Simulation summary

| Formula | Space group | Method | Bulk modulus [GPa] |
|---|---|---|---|
| tetragonal TaTiMoRh | P4mm | PBEsol | 223 |
| tetragonal BaInSiF | P4/nmm | PBEsol | 46 |
| CdSiAs2 | P-4m2 | r²SCAN | 67 |
| trigonal Al4Se3SCl4 | P3m1 | PET-OMAD-S+D3(BJ) (machine-learned potential) | 27 |